Simulation summary

| Formula | Space group | Method | Result |
|---|---|---|---|
| Ag2F3 | C2/c | DFT-r2SCAN | mean vibrational wavenumber of the Ag sublattice 109 cm^-1; mean vibrational wavenumber of the F sublattice 224 cm^-1 |
| Gd3BiO3 | C2/m | DFT-r2SCAN | ⟨ω$_{ph}$⟩ 218 cm^-1; θ$_D$ (from mean phonon frequency) 417 K; largest phonon band gap 12 cm^-1; ZPE 40.5 meV per atom; c$_V$(298 K) 0.213 J/g·K |